Computed values

According to optB86b-vdW, CdCu2PbS2Se2 (Fmm2, #42) has a DOS near EF (about ±0.2 eV) of 0.268 states/eV per atom. At the DFT-LDA level, Sc6O (P-31m) shows a DOS near EF (about ±0.2 eV) of 1.539 states/eV per atom. According to r2SCAN meta-GGA, AuCuMgZn (F-43m, #216) has a DOS near EF (about ±0.2 eV) of 0.250 states/eV per atom, a Fermi velocity averaged over the Fermi surface of 13.18 10⁵ m/s, a direction-averaged Drude plasma frequency of 8.772 eV and a mean ρ0 × λ over crystal directions of 8.528 10⁻¹⁶ Ω m². At the mBEEF level, Cu6NbTi2 (P6/mmm, #191) shows a DOS near EF (about ±0.2 eV) of 0.511 states/eV per atom. According to HSE06 hybrid DFT, AgGa3Sc2 (Pmm2, #25) (P = 8 GPa) has a DOS near EF (about ±0.2 eV) of 0.410 states/eV per atom. According to r2SCAN meta-GGA, Al3AuRu2 (Cmmm, #65) has a DOS near EF (about ±0.2 eV) of 0.183 states/eV per atom. According to GGA-PBEsol, Ca2CuSi (Amm2, #38) (with the lattice vectors of Ca2IrSi) has a DOS near EF (about ±0.2 eV) of 0.734 states/eV per atom, a Fermi velocity averaged over the Fermi surface of 3.371 10⁵ m/s, a direction-averaged Drude plasma frequency of 3.462 eV and a mean ρ0 × λ over crystal directions of 17.82 10⁻¹⁶ Ω m². At the HSE06 hybrid DFT level, CuGeMn2 (P4/mmm, #123) (remark: doubtful: it relaxed to a cell whose proportions differ from the given one's by over 8%) shows a DOS near EF (about ±0.2 eV) of 0.208 states/eV per atom, an electron spin polarization in an energy window around EF of 16.83 % and a largest atomic spin magnetic moment of 4.345 Bohr magnetons. At the r²SCAN+SOC level, A15 Nb3Ge (Pm-3n) (+0.75% uniaxial strain along [110]) shows a DOS near EF (about ±0.2 eV) of 1.304 states/eV per atom and a σ (uniaxial, tension positive) of 0.771 GPa. At the rSCAN level, SnTi3 (Pm-3m, #221) (+0.5% axial strain in the [111] direction) shows a DOS near EF (about ±0.2 eV) of 1.239 states/eV per atom. At the HSE06 hybrid DFT level, GaHf2N (R3m, #160) (P = 2.5 GPa) shows a DOS near EF (about ±0.2 eV) of 0.289 states/eV per atom and a Fermi velocity averaged over the Fermi surface of 6.033 10⁵ m/s. According to OFR2, RhV (Pm-3m, #221) has a DOS near EF (about ±0.2 eV) of 1.272 states/eV per atom, a Fermi velocity averaged over the Fermi surface of 3.225 10⁵ m/s, an electron spin polarization in an energy window around EF of 66.10 % and a largest atomic spin magnetic moment of 1.408 Bohr magnetons. According to r2SCAN meta-GGA, Sr2RuGaN (P4/mmm) has a DOS near EF (about ±0.2 eV) of 0.412 states/eV per atom, a direction-averaged Drude plasma frequency of 4.554 eV, a free-carrier plasma energy in the ab plane of 4.538 eV, a c-axis Drude plasma frequency of 4.584 eV, a mean ρ0 × λ over crystal directions of 15.92 10⁻¹⁶ Ω m² and a resistivity–mean free path product in the basal plane of 16.47 10⁻¹⁶ Ω m². At the GGA-PBEsol level, IrAl5 (Pmmm) shows a DOS near EF (about ±0.2 eV) of 0.364 states/eV per atom. At the GGA-PBEsol level, Cl6Li2Ru (R-3, #148) shows a DOS near EF (about ±0.2 eV) of 0.623 states/eV per atom, an electron spin polarization in an energy window around EF of -99.87 % and a largest atomic spin magnetic moment of 1.379 Bohr magnetons. At the r2SCAN meta-GGA level, MnNb2Ti (Immm, #71) shows a DOS near EF (about ±0.2 eV) of 0.807 states/eV per atom and a Fermi velocity averaged over the Fermi surface of 3.803 10⁵ m/s. At the GGA-PBEsol level, MgTiCu4 (F-43m) shows a DOS near EF (about ±0.2 eV) of 0.569 states/eV per atom, an isotropic shear modulus μ (Hill approximation) of 63.54 GPa, a VRH Young's modulus of 164.3 GPa, an elastic tensor component C11 of 198.0 GPa, an elastic tensor component C12 of 99.09 GPa and an elastic tensor component C44 of 75.16 GPa. According to MS0, GeSiW (Cmmm, #65) has a DOS near EF (about ±0.2 eV) of 0.157 states/eV per atom. At the DFT-LDA level, As2Ba (P21/m, #11) shows a DOS near EF (about ±0.2 eV) of 0.236 states/eV per atom. At the r2SCAN meta-GGA level, TiPdSi2 (Pmn21) shows a DOS near EF (about ±0.2 eV) of 0.386 states/eV per atom. At the AM05 level, BaCuIn5 (P4/mmm, #123) shows a DOS near EF (about ±0.2 eV) of 0.495 states/eV per atom. At the HSE06 hybrid DFT level, Se3Sn (P4/mmm, #123) (remark: doubtful) shows a DOS near EF (about ±0.2 eV) of 0.385 states/eV per atom and a Fermi velocity averaged over the Fermi surface of 9.131 10⁵ m/s. At the GGA-PBEsol level, C4MoSiTi2 (P3m1, #156) shows a DOS near EF (about ±0.2 eV) of 0.281 states/eV per atom, an isotropic shear modulus μ (Hill approximation) of 57.60 GPa, a VRH Young's modulus of 157.5 GPa, an elastic tensor component C11 of 299.3 GPa, an elastic tensor component C12 of 142.6 GPa and an elastic tensor component C13 of 138.1 GPa. According to rVV10, PtS6SnW (Cm, #8) (remark: doubtful) has a DOS near EF (about ±0.2 eV) of 0.306 states/eV per atom. According to HSE06 hybrid DFT, Ge3RhSr (I4mm, #107) has a DOS near EF (about ±0.2 eV) of 0.280 states/eV per atom. According to HSE06+D3(BJ), Nb3S5Se (P3m1, #156) has a DOS near EF (about ±0.2 eV) of 0.695 states/eV per atom. According to HSE06 hybrid DFT, BaLa3Pd (Pm-3m) has a DOS near EF (about ±0.2 eV) of 1.993 states/eV per atom. At the GGA-PBEsol level, WPt3Cu2 (P4/mmm) shows a DOS near EF (about ±0.2 eV) of 0.569 states/eV per atom, an isotropic shear modulus μ (Hill approximation) of 102.7 GPa, a VRH Young's modulus of 270.5 GPa, an elastic tensor component C11 of 416.5 GPa, an elastic tensor component C12 of 144.8 GPa and an elastic tensor component C13 of 203.1 GPa. According to HISS, Al5PtTaTi (Pmm2, #25) has a DOS near EF (about ±0.2 eV) of 0.337 states/eV per atom. According to WC, SeSi2TeZr2 (P4mm, #99) has a DOS near EF (about ±0.2 eV) of 0.152 states/eV per atom. According to OFR2, Co2GePSr (I4mm, #107) has a DOS near EF (about ±0.2 eV) of 0.525 states/eV per atom. According to PBEsol+SOC, MgPt2SrZn (I-4m2, #119) has a DOS near EF (about ±0.2 eV) of 0.374 states/eV per atom.